Formula & Space group & Theory & Remark & Incompressibility [GPa] & experimental value \\
\hline
VW2CN2 & Cm & PET-MAD-S 1.6 (machine-learned potential) & - & 304 & - \\
wurtzite indium arsenide & - & GGA-PBE & - & 50 & InAs (zincblende, F-43m): bulk modulus 60 GPa \\
Sn2CGe & R3m & SevenNet-0 (machine-learned potential) & doubtful: it relaxed to a cell whose proportions differ from the given one's by over 8% & 68 & - \\
tungsten & - & r²SCAN & - & 312 & bulk modulus 299 GPa (single crystal, from elastic constants) \\